Calculated properties

LDA gives the anatase polymorph of TiO₂ with 1 Be and 2 Ta incorporated substitutionally at Ti sites for every 8 formula units (most stable configuration found, fully relaxed cell, P1 symmetry, ideal anatase axes with a ≤ b) (remark: the same calculation in PBEsol on the r2SCAN+rVV10 structure missed its lab check) an optical permittivity along a of 5.99, an optical permittivity along b of 6.11 and an optical permittivity along c of 5.54.
LDA gives rutile TiO2 with 1 Sn for Ti in 8 formula units ((110) film at +2% biaxial strain, space group Cm, the ideal rutile cell's axes a ≤ b) (remark: the same calculation in PBEsol on the r2SCAN+rVV10 structure missed its lab check) an optical permittivity along a of 6.55, an optical permittivity along b of 6.55 and an optical permittivity along c of 7.85.
PBEsol gives SrHfO₃ (perovskite, 8 f.u. cell, 2 Ba in place of Sr) (one stress-free SQS supercell, P21/m symmetry, a_pc ≤ b_pc ≤ c_pc) (remark: the same calculation in PBEsol on the r2SCAN+rVV10 structure missed its lab check) an optical permittivity along a of 4.50, an optical permittivity along b of 4.51 and an optical permittivity along c of 4.55.
PBEsol on r²SCAN+rVV10 geometries predicts that perovskite SrTiO₃:La,Al (1 La_Sr + 1 Al_Ti per 4 f.u.) (lowest arrangement found, (111) film at -2% biaxial strain, space group P1, pseudocubic axes a ≤ b ≤ c) (remark: this method missed its lab check; for one orientation of the dopants) has an optical permittivity along a of 5.63, an optical permittivity along b of 5.77 and an optical permittivity along c of 5.70.
PBEsol predicts that a TiO₂/HfO₂ superlattice (rutile phase, (100) stacking) (period of 3 + 1 cation planes, relaxed to zero stress, P2, referred to the parent rutile axes) (remark: the same calculation in PBEsol on the r2SCAN+rVV10 structure missed its lab check) has an optical permittivity along a of 6.36, an optical permittivity along b of 6.44 and an optical permittivity along c of 7.06.
PBEsol predicts that BaTiO₃ (perovskite, 8 f.u. cell, 1 Mg in place of Ba) (P4mm, cell relaxed at zero pressure, pseudocubic frame with a ≤ b ≤ c) (remark: the same calculation in PBEsol on the r2SCAN+rVV10 structure missed its lab check) has an optical permittivity along a of 6.04, an optical permittivity along b of 6.04 and an optical permittivity along c of 5.31.
PBEsol on r²SCAN+rVV10 geometries predicts that a (100) superlattice of rutile TiO2 and SiO2 (1 and 1 cation planes in turn, stress-free, space group Cmmm, the ideal rutile cell's axes) (remark: this method missed its lab check) has an optical permittivity along a of 5.29, an optical permittivity along b of 5.29 and an optical permittivity along c of 6.55.
PBEsol predicts that rutile TiO₂ with 2 Er_Ti and 1 V_O per 12-f.u. cell (most stable configuration found, fully relaxed, Pm symmetry, ideal rutile axes, a ≤ b) (remark: the same calculation in PBEsol on the r2SCAN+rVV10 structure missed its lab check; the rutile cell can't hold a distortion that may lower it; its symmetry isn't settled) has an optical permittivity along a of 5.79, an optical permittivity along b of 5.79 and an optical permittivity along c of 6.45.
PBEsol predicts that perovskite SrTiO3 with 4 Zr for Ti in 8 formula units (one quasi-random cell, stress-free, space group Cc, pseudocubic axes a ≤ b ≤ c) (remark: the same calculation in PBEsol on the r2SCAN+rVV10 structure missed its lab check) has an optical permittivity along a of 5.21, an optical permittivity along b of 5.16 and an optical permittivity along c of 5.16.
LDA predicts that rutile TiO₂ ((100) film at +0.5% biaxial strain, space group Pnnm, the ideal rutile cell's axes) (remark: the same calculation in PBEsol on the r2SCAN+rVV10 structure missed its lab check) has an optical permittivity along a of 7.44, an optical permittivity along b of 7.52 and an optical permittivity along c of 8.89.
PBEsol predicts that TiO₂ (rutile phase, 8-f.u. supercell, 1 Ti replaced with Hf) ((110) film coherently strained to RuO₂, space group P1, ideal rutile axes with a ≤ b) (remark: the same calculation in PBEsol on the r2SCAN+rVV10 structure missed its lab check; for one orientation of the dopants) has an optical permittivity along a of 7.04, an optical permittivity along b of 7.05 and an optical permittivity along c of 8.00.
LDA predicts that TiO₂ (rutile phase, 8-f.u. supercell, 1 Ti replaced with Hf) (commensurately strained (101) thin film on MoO₂, film space group P1, in the ideal rutile frame) (remark: the same calculation in PBEsol on the r2SCAN+rVV10 structure missed its lab check; for one orientation of the dopants) has an optical permittivity along a of 6.26, an optical permittivity along b of 6.54 and an optical permittivity along c of 8.05.
LDA gives rutile TiO2 with 2 Bi for Ti and 1 O vacancy in 8 formula units (lowest arrangement found, stress-free, space group Cm, the ideal rutile cell's axes a ≤ b) (remark: the same calculation in PBEsol on the r2SCAN+rVV10 structure missed its lab check) an optical permittivity along a of 6.24, an optical permittivity along b of 6.24 and an optical permittivity along c of 7.42.
PBEsol on r²SCAN+rVV10 geometries gives a (001) superlattice of rutile TiO2 and ZrO2 (3 and 3 cation planes in turn, stress-free, space group Amm2, the ideal rutile cell's axes a ≤ b) (remark: this method missed its lab check) an optical permittivity along a of 5.91, an optical permittivity along b of 5.91 and an optical permittivity along c of 6.77.
PBEsol gives Ruddlesden-Popper Sr2TiO4 ((001) film at +0.5% biaxial strain, space group I4/mmm, the ideal Ruddlesden-Popper cell's axes a ≤ b) (remark: the same calculation in PBEsol on the r2SCAN+rVV10 structure missed its lab check) an optical permittivity along a of 5.11, an optical permittivity along b of 5.11 and an optical permittivity along c of 4.84.
PBEsol predicts that SrTiO₃ perovskite ((110) film at +0.5% biaxial strain, space group Cc, pseudocubic axes a ≤ b) (remark: the same calculation in PBEsol on the r2SCAN+rVV10 structure missed its lab check) has an optical permittivity along a of 6.12, an optical permittivity along b of 6.12 and an optical permittivity along c of 5.98.
PBEsol gives SrTiO₃ (perovskite, 8 f.u. cell, 4 Ca in place of Sr) (one quasi-random cell, (001) film clamped to the lattice of LaNiO3, space group Pm, pseudocubic axes a ≤ b) (remark: the same calculation in PBEsol on the r2SCAN+rVV10 structure missed its lab check; for one orientation of the dopants) an optical permittivity along a of 6.12, an optical permittivity along b of 6.14 and an optical permittivity along c of 5.56.
PBEsol on r²SCAN+rVV10 geometries predicts that perovskite SrTiO₃:La,Sc (2 La_Sr + 2 Sc_Ti per 8 f.u.) (unstressed Cc phase, one quasi-random configuration, a ≤ b ≤ c in the pseudocubic frame) (remark: this method missed its lab check) has an optical permittivity along a of 5.68, an optical permittivity along b of 5.68 and an optical permittivity along c of 5.68.
LDA predicts that a NaCl-type MgO–BeO superlattice with (110) orientation (alternating slabs 1 and 1 cation planes thick, cell and ions relaxed without stress, sp. gr. P21, pseudocubic axes ordered a ≤ b) (remark: the same calculation in PBEsol on the r2SCAN+rVV10 structure missed its lab check; the rock-salt cell is probably only metastable) has an optical permittivity along a of 3.01, an optical permittivity along b of 3.06 and an optical permittivity along c of 3.09.
PBEsol predicts that SrTiO₃ (perovskite, 8 f.u. cell, 7 Ca in place of Sr) (one quasirandom cell at its zero-stress lattice parameters, Pm space group, pseudocubic axes ordered a ≤ b ≤ c) (remark: the same calculation in PBEsol on the r2SCAN+rVV10 structure missed its lab check) has an optical permittivity along a of 6.28, an optical permittivity along b of 6.21 and an optical permittivity along c of 6.25.
PBEsol predicts that rutile TiO₂ with 2 Al_Ti and 1 V_O per 16-f.u. cell (film orientation: (100), in-plane lattice: clamped to RuO₂, space group: P1, configuration: lowest in energy found, axes: ideal rutile cell) (remark: the same calculation in PBEsol on the r2SCAN+rVV10 structure missed its lab check; the rutile cell can't hold a distortion that may lower it) has an optical permittivity along a of 6.32, an optical permittivity along b of 6.25 and an optical permittivity along c of 7.00.
PBEsol on r²SCAN+rVV10 geometries gives Hf-substituted Ruddlesden-Popper Sr₃Ti₂O₇ (2 Hf on Ti sites per 2 f.u.) (lowest arrangement found, stress-free, space group Cc, the ideal Ruddlesden-Popper cell's axes a ≤ b) (remark: this method missed its lab check) an optical permittivity along a of 4.77, an optical permittivity along b of 4.77 and an optical permittivity along c of 4.72.
LDA gives perovskite SrTiO3 with 1 La for Sr and 1 Al for Ti in 4 formula units (lowest arrangement found, (001) film clamped to the lattice of SrRuO3, space group P1, pseudocubic axes a ≤ b) (remark: the same calculation in PBEsol on the r2SCAN+rVV10 structure missed its lab check; for one orientation of the dopants) an optical permittivity along a of 5.77, an optical permittivity along b of 5.63 and an optical permittivity along c of 5.72.
PBEsol on r²SCAN+rVV10 geometries predicts that the Ruddlesden-Popper form of Sr₃Ti₂O₇ ((001) film at +3% biaxial strain, space group Cmc21, the ideal Ruddlesden-Popper cell's axes a ≤ b) (remark: this method missed its lab check) has an optical permittivity along a of 5.12, an optical permittivity along b of 5.12 and an optical permittivity along c of 5.16.